DFT results

Crystal  Symmetry  Case  Method  Remark  E_form [eV/atom]  expt.
monoclinic CaPt2BiSb  P21/m, No. 11  -  r2SCAN  -  -0.7  -
orthorhombic ordered Hf0.5Zr0.5Nb  Cmm2, No. 35  -  RPA@r²SCAN  -  0.1  -
orthorhombic ordered Hf0.5Zr0.5Ni2Si2  Cmme, No. 67  2 + 2 superlattice  r2SCAN  -  -0.8  -
orthorhombic SrAg2Pd  Cmcm, No. 63  -  vdW-DF2  doubtful: it includes the strain energy of another functional's geometry  -0.4  -
monoclinic Ta2Pd5Ir5  P2/m, No. 10  1 + 1 superlattice  HSE06  -  -0.3  -
tetragonal HfSc2Au  P4/mmm, No. 123  -  BEEF-vdW  -  -0.4  -
trigonal Au2In3  P-3m1, No. 164  -  PET-MAD-S 1.6 (machine-learned potential)  -  -0.2  -
tetragonal FeRuAl2  P4/mmm, No. 123  -  PBEsol  -  -0.5  -
trigonal ScTiCuAl3  P3m1, No. 156  1 + 1 superlattice  OFR2  -  -0.4  -
hexagonal chromium phosphide  P63/mmc, No. 194  -  r²SCAN+rVV10  doubtful: it includes the strain energy of another functional's geometry  -0.4  CrP (Pnma): formation enthalpy = -106.7 kJ/mol (298 K)
tetragonal HfFeZn2Ag2  P-4m2, No. 115  2 + 2 superlattice  AM05  doubtful: it includes the strain energy of another functional's geometry  0.1  -
tetragonal BaLa2O2  I4/mmm, No. 139  -  PBEsol  -  -2.3  -
rhombohedral AgCu  R-3m, No. 166  -  PET-OMat-S (machine-learned potential)  -  0.1  -
monoclinic WBC  P2/c, No. 13  2 + 2 superlattice  r²SCAN+SOC  -  0.2  -
Cs2PdBiSb  C2/m  2 + 2 superlattice  HSE06  -  -0.6  -
Ru2BiSb  Pmc21  1 + 1 superlattice  SevenNet-0 (machine-learned potential)  -  0.0  -
trigonal SrCaMgH6  P-3m1, No. 164  2 + 2 superlattice  PBEsol  -  -0.5  -
monoclinic ScInNb2O8  P2, No. 3  1 + 1 superlattice  BLYP  doubtful: it includes the strain energy of another functional's geometry  -2.7  -
orthorhombic ordered PbHf0.5Zr0.5O3  Amm2, No. 38  1 + 1 superlattice  PBEsol  -  -2.5  -
tetragonal SnMoO4  I41md, No. 109  -  WC  doubtful: it includes the strain energy of another functional's geometry  -1.7  -
trigonal Mg2Y3Al  P-3m1, No. 164  -  WC  doubtful: it includes the strain energy of another functional's geometry  -0.2  -
tetragonal CaCoAuSiGe  P-4m2, No. 115  2 + 2 superlattice  PBEsol  -  -0.5  -
rhombohedral RbCsKCu3P2  R3m, No. 160  1 + 1 superlattice  r2SCAN  -  -0.4  -
Hg2SnGeAs4  I-4  -  MACE-MPA-0 (machine-learned potential)  -  0.0  -
trigonal ordered RbIn0.5Ga0.5AsH  P3m1, No. 156  3 + 3 superlattice  HSE06  -  -0.4  -
Co2TeSeS2  Pm  1 + 1 superlattice  BEEF-vdW  doubtful: the cells may be in different spin or electronic states, so their differences needn't come from the stated change  -0.2  -
Nb2AlGa  P2/c  2 + 2 superlattice  GAM  doubtful: it includes the strain energy of another functional's geometry  -0.3  -
Ag2AlInSe4  P21  2 + 2 superlattice  PET-OMat-S (machine-learned potential)  -  -0.5  -
SnPbBiSbO4Cl2  Amm2  1 + 1 superlattice  r2SCAN  -  -1.4  -
orthorhombic ordered Ba0.5Ca0.5Mg0.75Cd0.25  Cmm2, No. 35  2 + 2 superlattice  r²SCAN+SOC  -  -0.1  -
Cs3Rb3TeSe5  P31m  1 + 1 superlattice  PBEsol  -  -0.9  -
Hf4InGaC2  R-3m  2 + 2 superlattice  PET-MAD-S 1.6 (machine-learned potential)  -  -0.8  -